When an isolated pair of neutral Ti and Ta atoms (lowest electronic state found, spin-unrestricted) is calculated with scalar-relativistic CCSD(T) (remark: less sure, as one determinant describes the pair poorly; unlike r2SCAN's), the net number of unpaired spins (1.8 Å apart) is 1 and the net number of unpaired spins (2 Å apart) is 1. When an isolated pair of neutral Be and Te atoms (lowest electronic state found, spin-unrestricted) is calculated with scalar-relativistic r2SCAN, the net number of unpaired spins (1.5 Å apart) is 0.00, the net number of unpaired spins (1.6 Å apart) is 0.00, the net number of unpaired spins (1.8 Å apart) is 0.00 and the net number of unpaired spins (2 Å apart) is 0.00. When the beryllium–nickel neutral-atom pair in isolation (lowest state identified, spin-unrestricted SCF) is calculated with scalar-relativistic Hartree-Fock (remark: unlike r2SCAN's), the net number of unpaired spins (0.7 Å apart) is 2, the net number of unpaired spins (1.2 Å apart) is 2, the net number of unpaired spins (1.3 Å apart) is 2, the net number of unpaired spins (1.4 Å apart) is 2, the net number of unpaired spins (1.5 Å apart) is 2 and the net number of unpaired spins (1.6 Å apart) is 2. When the zirconium–rhodium neutral-atom pair in isolation (lowest state identified, spin-unrestricted SCF) is calculated with scalar-relativistic Hartree-Fock (remark: unlike r2SCAN's), the net number of unpaired spins (0.35 Å apart) is 3, the net number of unpaired spins (0.45 Å apart) is 1 and the net number of unpaired spins (1.2 Å apart) is 3. When an isolated pair of neutral Mg and Kr atoms (lowest electronic state found, spin-unrestricted) is calculated with scalar-relativistic ωB97M-V (remark: unlike r2SCAN's), the net number of unpaired spins (0.3 Å apart) is 2, the net number of unpaired spins (0.35 Å apart) is 2, the net number of unpaired spins (0.4 Å apart) is 2, the net number of unpaired spins (0.45 Å apart) is 2, the net number of unpaired spins (0.5 Å apart) is 2 and the net number of unpaired spins (0.6 Å apart) is 2. When the boron–mercury neutral-atom pair in isolation (lowest state identified, spin-unrestricted SCF) is calculated with scalar-relativistic r2SCAN, the net number of unpaired spins (0.5 Å apart) is 1, the net number of unpaired spins (0.6 Å apart) is 3, the net number of unpaired spins (0.7 Å apart) is 1, the net number of unpaired spins (0.8 Å apart) is 1, the net number of unpaired spins (0.9 Å apart) is 1 and the net number of unpaired spins (1 Å apart) is 1. When the aluminum–xenon neutral-atom pair in isolation (lowest state identified, spin-unrestricted SCF) is calculated with scalar-relativistic ωB97M-V (remark: unlike r2SCAN's), the net number of unpaired spins (0.45 Å apart) is 3. We ran scalar-relativistic r2SCAN on the argon–tungsten neutral-atom pair in isolation (lowest state identified, spin-unrestricted SCF) and found that its net number of unpaired spins (2.2 Å apart) is 6, its net number of unpaired spins (2.4 Å apart) is 6, its net number of unpaired spins (2.6 Å apart) is 6, its net number of unpaired spins (2.8 Å apart) is 6, its net number of unpaired spins (3 Å apart) is 6 and its net number of unpaired spins (3.25 Å apart) is 6. When the gallium–strontium neutral-atom pair in isolation (lowest state identified, spin-unrestricted SCF) is calculated with scalar-relativistic ωB97M-V (remark: unlike r2SCAN's), the net number of unpaired spins (0.8 Å apart) is 1. When the boron–arsenic neutral-atom pair in isolation (lowest state identified, spin-unrestricted SCF) is calculated with scalar-relativistic Hartree-Fock (remark: unlike r2SCAN's), the net number of unpaired spins (0.1 Å apart) is 2, the net number of unpaired spins (1.4 Å apart) is 2 and the net number of unpaired spins (1.5 Å apart) is 2. We ran scalar-relativistic MP2 on the gallium–osmium neutral-atom pair in isolation (lowest state identified, spin-unrestricted SCF) (remark: less sure, as one determinant describes the pair poorly; unlike r2SCAN's) and found that its net number of unpaired spins (1.4 Å apart) is 1. We ran scalar-relativistic r2SCAN on the barium–hafnium neutral-atom pair in isolation (lowest state identified, spin-unrestricted SCF) (remark: spin-contaminated, so the true ground state's may differ) and found that its net number of unpaired spins (0.6 Å apart) is 0.00 and its net number of unpaired spins (0.7 Å apart) is 0.00. When the tellurium–lanthanum neutral-atom pair in isolation (lowest state identified, spin-unrestricted SCF) is calculated with scalar-relativistic Hartree-Fock (remark: unlike r2SCAN's), the net number of unpaired spins (0.8 Å apart) is 7 and the net number of unpaired spins (1.2 Å apart) is 3. We ran scalar-relativistic r2SCAN on an isolated pair of neutral S and Hg atoms (lowest electronic state found, spin-unrestricted) and found that its net number of unpaired spins (1.5 Å apart) is 0.00, its net number of unpaired spins (1.6 Å apart) is 0.00, its net number of unpaired spins (1.8 Å apart) is 0.00, its net number of unpaired spins (2 Å apart) is 0.00, its net number of unpaired spins (2.2 Å apart) is 0.00 and its net number of unpaired spins (2.4 Å apart) is 2. We ran scalar-relativistic r2SCAN on an isolated pair of neutral Cr and Rh atoms (lowest electronic state found, spin-unrestricted) and found that its net number of unpaired spins (1.2 Å apart) is 3, its net number of unpaired spins (1.3 Å apart) is 3, its net number of unpaired spins (1.4 Å apart) is 3, its net number of unpaired spins (1.5 Å apart) is 3 and its net number of unpaired spins (1.6 Å apart) is 3. We ran scalar-relativistic r2SCAN on the neon–tantalum neutral-atom pair in isolation (lowest state identified, spin-unrestricted SCF) and found that its net number of unpaired spins (0.6 Å apart) is 1, its net number of unpaired spins (0.7 Å apart) is 1, its net number of unpaired spins (0.8 Å apart) is 1, its net number of unpaired spins (0.9 Å apart) is 1, its net number of unpaired spins (1 Å apart) is 1 and its net number of unpaired spins (1.1 Å apart) is 1. We ran scalar-relativistic LDA on an isolated pair of neutral In and Ta atoms (lowest electronic state found, spin-unrestricted) (remark: unlike r2SCAN's) and found that its net number of unpaired spins (0.4 Å apart) is 0.00, its net number of unpaired spins (1 Å apart) is 2, its net number of unpaired spins (1.6 Å apart) is 2, its net number of unpaired spins (1.8 Å apart) is 0.00, its net number of unpaired spins (2 Å apart) is 0.00 and its net number of unpaired spins (2.2 Å apart) is 0.00. When the beryllium–osmium neutral-atom pair in isolation (lowest state identified, spin-unrestricted SCF) is calculated with scalar-relativistic r2SCAN, the net number of unpaired spins (1 Å apart) is 2, the net number of unpaired spins (1.1 Å apart) is 2, the net number of unpaired spins (1.2 Å apart) is 2 and the net number of unpaired spins (1.3 Å apart) is 2. We ran scalar-relativistic LDA on the rhodium–tellurium neutral-atom pair in isolation (lowest state identified, spin-unrestricted SCF) (remark: unlike r2SCAN's) and found that its net number of unpaired spins (0.5 Å apart) is 3. When the molybdenum–rhodium neutral-atom pair in isolation (lowest state identified, spin-unrestricted SCF) is calculated with scalar-relativistic r2SCAN (remark: spin-contaminated, so the true ground state's may differ), the net number of unpaired spins (0.45 Å apart) is 1, the net number of unpaired spins (0.7 Å apart) is 3 and the net number of unpaired spins (2 Å apart) is 3. We ran scalar-relativistic r2SCAN on the chlorine–scandium neutral-atom pair in isolation (lowest state identified, spin-unrestricted SCF) and found that its net number of unpaired spins (0.25 Å apart) is 0.00, its net number of unpaired spins (0.3 Å apart) is 2, its net number of unpaired spins (0.35 Å apart) is 0.00, its net number of unpaired spins (0.4 Å apart) is 0.00, its net number of unpaired spins (0.45 Å apart) is 0.00 and its net number of unpaired spins (0.5 Å apart) is 4. We ran scalar-relativistic r2SCAN on the fluorine–iridium neutral-atom pair in isolation (lowest state identified, spin-unrestricted SCF) and found that its net number of unpaired spins (0.2 Å apart) is 0.00, its net number of unpaired spins (0.25 Å apart) is 0.00, its net number of unpaired spins (0.3 Å apart) is 2, its net number of unpaired spins (0.35 Å apart) is 2, its net number of unpaired spins (0.4 Å apart) is 2 and its net number of unpaired spins (0.45 Å apart) is 2. When the phosphorus–sulfur neutral-atom pair in isolation (lowest state identified, spin-unrestricted SCF) is calculated with scalar-relativistic r2SCAN, the net number of unpaired spins (0.4 Å apart) is 3, the net number of unpaired spins (0.45 Å apart) is 3, the net number of unpaired spins (0.5 Å apart) is 3, the net number of unpaired spins (0.6 Å apart) is 1, the net number of unpaired spins (0.7 Å apart) is 1 and the net number of unpaired spins (0.8 Å apart) is 1. We ran scalar-relativistic PBE0 on an isolated pair of neutral Ne and Ag atoms (lowest electronic state found, spin-unrestricted) (remark: unlike r2SCAN's) and found that its net number of unpaired spins (0.35 Å apart) is 1. We ran scalar-relativistic MP2 on the strontium–lutetium neutral-atom pair in isolation (lowest state identified, spin-unrestricted SCF) (remark: unlike r2SCAN's) and found that its net number of unpaired spins (0.7 Å apart) is 1. When the palladium–iodine neutral-atom pair in isolation (lowest state identified, spin-unrestricted SCF) is calculated with scalar-relativistic ωB97M-V (remark: unlike r2SCAN's), the net number of unpaired spins (0.4 Å apart) is 1. We ran scalar-relativistic ωB97M-V on the tin–tantalum neutral-atom pair in isolation (lowest state identified, spin-unrestricted SCF) (remark: unlike r2SCAN's) and found that its net number of unpaired spins (0.4 Å apart) is 1 and its net number of unpaired spins (1.6 Å apart) is 1. When the zirconium–tin neutral-atom pair in isolation (lowest state identified, spin-unrestricted SCF) is calculated with scalar-relativistic r2SCAN, the net number of unpaired spins (0.3 Å apart) is 4, the net number of unpaired spins (0.35 Å apart) is 4, the net number of unpaired spins (0.4 Å apart) is 2, the net number of unpaired spins (0.5 Å apart) is 6, the net number of unpaired spins (0.6 Å apart) is 2 and the net number of unpaired spins (0.7 Å apart) is 2. When the krypton–iodine neutral-atom pair in isolation (lowest state identified, spin-unrestricted SCF) is calculated with scalar-relativistic r2SCAN, the net number of unpaired spins (3.5 Å apart) is 1. When the magnesium–calcium neutral-atom pair in isolation (lowest state identified, spin-unrestricted SCF) is calculated with scalar-relativistic CCSD(T) (remark: less sure, as one determinant describes the pair poorly; unlike r2SCAN's), the net number of unpaired spins (2.4 Å apart) is 0.00, the net number of unpaired spins (2.6 Å apart) is 0.00 and the net number of unpaired spins (2.8 Å apart) is 0.00. We ran scalar-relativistic MP2 on an isolated pair of neutral Si and Zn atoms (lowest electronic state found, spin-unrestricted) (remark: unlike r2SCAN's) and found that its net number of unpaired spins (0.7 Å apart) is 2. When the boron–argon neutral-atom pair in isolation (lowest state identified, spin-unrestricted SCF) is calculated with scalar-relativistic r2SCAN, the net number of unpaired spins (0.7 Å apart) is 3, the net number of unpaired spins (0.8 Å apart) is 1, the net number of unpaired spins (0.9 Å apart) is 1, the net number of unpaired spins (1 Å apart) is 1, the net number of unpaired spins (1.1 Å apart) is 1 and the net number of unpaired spins (1.2 Å apart) is 1.